Simulation summary

one gallium atom incorporated in MnP-type RhSi at the silicon lattice site 4.2 Å below the (011) surface terminated by silicon, cell edges b₀ < a₀ < c₀ by RPBE on rescaled rev-vdW-DF2 geometries (remark: the same calculation in rev-vdW-DF2 missed its lab check on pure metals) => substitution energy (Ga taken from gaseous GaH3 minus 3/2 H2, Si returned to solid Si) -0.41 eV
Hf<sub>0.5</sub>Zr<sub>0.5</sub>O<sub>2</sub>:Ti (Pca2₁, Ti on 6.25% of cation sites), -1% biaxially strained (111) film, disorder represented by a single Hf<sub>15</sub>Zr<sub>15</sub>Ti<sub>2</sub>O<sub>64</sub> SQS, concerted polarization flip along the tetragonal pathway by LDA (remark: the same calculation in r2SCAN+rVV10 missed its lab check; real films switch at far lower fields) => intrinsic coercive field from the path's steepest slope (forward) 13.7 MV/cm, intrinsic coercive field from the path's steepest slope (backward) 13.2 MV/cm
In on S's site in free-standing monolayer 2H-WS2 by rev-vdW-DF2 => most stable charge with Fermi level in mid gap 0.00 e
polar orthorhombic (Pca21) Hf0.5Zr0.5O2 with Er on 6.25% of the cation sites and compensating vacancies on 1.56% of the O sites, (001) film at +2% biaxial strain, one quasi-random Hf15Zr15Er2O63 cell by r2SCAN (remark: not checked against measurements) => mean static permittivity (at fixed strain) 26.1, static permittivity normal to the film (at fixed strain) 27.5, mean optical permittivity 4.78, static permittivity along the long axis a (at fixed strain) 21.4, static permittivity along b (at fixed strain) 29.4, static permittivity along the polar axis c (at fixed strain) 27.5
OH⁻-mediated Si–Ge bond scission in the SiGe model cluster Si(GeH<sub>3</sub>)F<sub>2</sub>-GeH<sub>3</sub> in water, associative attack at 1 molar etchant, with 3 more water molecules included explicitly by ωB97M-V/SMD//B3LYP-D4 (remark: this method missed its lab check) => electronic energy of the reactant complex relative to the separated reactants -24.5 kJ/mol, electronic energy of the first transition state relative to the separated reactants (Si-O forms and 2 H transfers) -22.4 kJ/mol, electronic energy of the first intermediate relative to the separated reactants (adduct) -130.2 kJ/mol, electronic energy of the second transition state relative to the separated reactants (Si-Ge breaks) -102.6 kJ/mol, electronic energy of the second intermediate relative to the separated reactants (with the bond broken and a new group on the center) -110.7 kJ/mol, electronic energy of the third transition state relative to the separated reactants (H transfer) -91.7 kJ/mol
single interstitial Ni atom in a-Al<sub>2</sub>O<sub>3</sub>, averaged over the lowest-energy site in each cell by PBEsol on r2SCAN geometries (remark: not checked against measurements; a learned potential made the glass) => transition level above valence band (+1/0) 2.36 eV
pristine (-111) facet of m-HfO<sub>2</sub>, one impact of a neutral 25 eV Ar atom, incident along the normal, on a line that passes 0.80 Å from O 1.2 Å below the top and 1.59 Å from Hf 1.2 Å below the top, slab at 0 K by r2SCAN+rVV10 on r2SCAN geometries (remark: not checked against measurements; one trajectory, not a mean) => lasting energy change (of the relaxed slab and whatever left it, at rest, over the untouched slab and the free projectile) 0.96 eV
reduced-density amorphous InGaZnO<sub>4</sub> (ρ = 4.75 g cm⁻³), O atom (bonded to 2 Ga and 1 Zn; 2.64 Å from the defect) at an O vacancy (charge +2; the missing O was bonded to 1 In, 1 Ga and 1 Zn; nearest metals Zn at 1.9 Å, In at 2.2 Å, Ga at 2.5 Å, Ga at 3.2 Å and Ga at 3.3 Å) by r2SCAN (remark: such values missed their lab check; a learned potential made the glass) => quadrupole coupling C_Q of ¹⁷O 5.45 MHz, field-gradient asymmetry η 0.11
helium–hafnium neutral-atom pair in isolation, lowest state found, impact parameter b = 0, vs. E<sub>cm</sub> by scalar-relativistic LDA (remark: not checked against measurements; lacks spin-orbit coupling, which matters here) => distance of closest approach (at 1 eV) 1.599 Å, distance of closest approach (at 3 eV) 1.396 Å, distance of closest approach (at 10 eV) 1.155 Å, distance of closest approach (at 30 eV) 0.915 Å, distance of closest approach (at 100 eV) 0.660 Å
gadolinium- and gallium-doped Pca2_1 Hf<sub>0.5</sub>Zr<sub>0.5</sub>O<sub>2</sub> with the two dopants on 6.25% and 6.25% of the cation sites respectively and 3.12% of the O sites vacant for charge compensation, zero stress, single Hf<sub>14</sub>Zr<sub>14</sub>Gd<sub>2</sub>Ga<sub>2</sub>O<sub>62</sub> SQS, single domain, axis 1 ∥ long axis, axis 3 ∥ P (fluorite reference) by r2SCAN+rVV10 (remark: not checked against measurements) => elastic constant C44 76 GPa, elastic constant C55 67 GPa, elastic constant C66 105 GPa
NbRh<sub>3</sub> in #194 by r2SCAN with spin–orbit coupling (remark: not checked against measurements) => electron-phonon coupling constant λ 0.293, transport electron-phonon coupling constant λ_tr (along a) 0.285, transport electron-phonon coupling constant λ_tr (along c) 0.300, logarithmic average phonon energy ω_log 21.2 meV
Σ5 (001) twist grain boundary in C11b WSi2 by LAK + Landauer transport (remark: the same calculation in r2SCAN missed its lab check on pure metals' clean boundaries; a lower structure may exist; sensitive to the cell, as the crystal has few channels) => specific resistance 18.7 fΩ m², mean electron reflection probability 70.3 %, Landauer conductance per area 0.03764 ×10¹⁵ S/m²